First-principles data

Heusler Co2FeSn (Fm-3m)
functional: r²SCAN
volume: 13.2 Å³ per atom

Ge1 O6 Ti2 (Pbcn)
functional: r²SCAN
volume: 9.8 Å³ per atom

As1 In2 P1 (Pna21)
functional: r²SCAN
volume: 27.0 Å³ per atom

Na1 S4 Si1 Sr4 (P-421m)
functional: r²SCAN
volume: 27.0 Å³ per atom